First-principles data

According to DFT-r2SCAN, NbNi₄Ga₄ (space group #194) has a theoretical density of 8.25 g cm⁻³, a ΔE vs. competing phases of 10 meV per atom, an E_coh per atom of 4.45 eV atom⁻¹ and a Fermi-level density of states of 0.49 per eV per atom.